DFT results

| Formula | Space group | Functional | Remark | Formation energy [eV/atom] |
|---|---|---|---|---|
| AuCu4Sb | F-43m | r²SCAN+SOC | - | 0.09 |
| Hf₄CuGaC₂ | P-6m2, No. 187 | HSE06 | doubtful: it includes the strain energy of another functional's geometry | -0.66 |